Task: estimate the r2SCAN+SOC result for Ta5Rh (space group P4/mmm).
Answer: mean atomic volume 17.2 Å³ per atom